First-principles data

As2CdP2Sn2Zn (C2), ε_[001] = +2%, uniaxial
functional: r2SCAN
remark: without LO-TO splitting
highest optical phonon frequency at Γ: 326 cm-1

MgSSe2Zn2 (I-4m2)
functional: PBEsol
remark: without LO-TO splitting
highest optical phonon frequency at Γ: 339 cm-1

CdCl6CsGa (P312)
functional: MACE-MPA-0+D3(BJ) (machine-learned potential)
remark: without LO-TO splitting
highest optical phonon frequency at Γ: 273 cm-1

Pb3Se4 (C2/m)
functional: PBEsol
remark: without LO-TO splitting
highest optical phonon frequency at Γ: 149 cm-1

PdSbSr (P-6m2), ε_[1-100] = +1%, uniaxial
functional: PBEsol
remark: without LO-TO splitting
highest optical phonon frequency at Γ: 195 cm-1

AgBaS2ScSe (Cmcm)
functional: r2SCAN
remark: without LO-TO splitting
highest optical phonon frequency at Γ: 304 cm-1

Cu2O6SiSn (Pmm2)
functional: HSE06+D3(BJ)
remark: not the ground state; without LO-TO splitting
highest optical phonon frequency at Γ: 989 cm-1

In4S3Se (Cm), -0.5% (100) biaxial strain
functional: rVV10
remark: without LO-TO splitting
highest optical phonon frequency at Γ: 286 cm-1

Si2Y (P6/mmm)
functional: PBEsol
remark: without LO-TO splitting
highest optical phonon frequency at Γ: 416 cm-1

Al2HfMg (P4/mmm)
functional: PET-OMat-S (machine-learned potential)
remark: without LO-TO splitting
highest optical phonon frequency at Γ: 313 cm-1

Ag2Br6CdSn (R3)
functional: PBEsol
remark: without LO-TO splitting
highest optical phonon frequency at Γ: 152 cm-1

Cu2Ni (I4/mmm)
functional: BEEF-vdW
remark: without LO-TO splitting
highest optical phonon frequency at Γ: 235 cm-1

AsInNa2Te4 (P2/m)
functional: r2SCAN
remark: without LO-TO splitting
highest optical phonon frequency at Γ: 186 cm-1

Cd4S5Sn (I4/mmm), at 1 GPa
functional: PBEsol
remark: without LO-TO splitting
highest optical phonon frequency at Γ: 268 cm-1

D022-Mn3Ga (I4/mmm), -2% uniaxial strain along [001]
functional: PET-OMat-S (machine-learned potential)
remark: without LO-TO splitting
highest optical phonon frequency at Γ: 286 cm-1

Hf4O2SnZn (P-6m2)
functional: SevenNet-l3i5 (machine-learned potential)
remark: without LO-TO splitting
highest optical phonon frequency at Γ: 450 cm-1